Calculations on CuPt-ordered Ga0.5Al0.5As(11-20) surface in R3m, no. 160 (6.1 Å thin film) with DFT-PBE yield an EA of 4.8 eV.